Calculated properties

According to r2SCAN on HSE06 geometries, an Ir atom occupying an In lattice site (Ir_In) in bixbyite indium oxide (charge +1, spin 1/2, on the In site with 6 O at a mean 2.18 Å, about Ci symmetry, nucleus: In with 6 O at 2.11 to 2.22 Å, 3.83 Å from the atom with the most spin, mean of 4 alike) has a ¹¹⁵In nuclear quadrupole coupling constant of -130 MHz and a net unpaired spin inside the atomic Voronoi polyhedron of 0.001 electrons.